formula, system, functional, remark, binding energy (positive if bound) relative to interstitial H 5.0 Å into the Al0.25Ga0.75N (Fermi level at mid-gap of GaN) [eV], binding energy (positive if bound) relative to interstitial H 5.0 Å into the Al0.25Ga0.75N (Fermi level at the CBM of GaN) [eV]
Ga vacancy decorated with H near the interface of a pseudomorphic Al0.25Ga0.75N layer on GaN(0001), "4.2 Å into the Al0.25Ga0.75N from interface 1, the Ga face, (0001), of GaN against Al0.25Ga0.75N", hybrid DFT (HSE06), one site in one model; not checked against measurements, 3.60, 3.49